Crystal	Space group	Method	Remark	ΔHf [eV per atom]
orthorhombic ZnGeO₂	No. 36	DFT (LDA)	doubtful: it includes the strain energy of another functional's geometry	-1.4